| formula | space group | method | remark | ΔEf [eV atom⁻¹] |
|---|---|---|---|---|
| hexagonal WTaSe4 | P-6m2 | DFT-r2SCAN | doubtful: it includes the strain energy of another functional's geometry | -0.8 |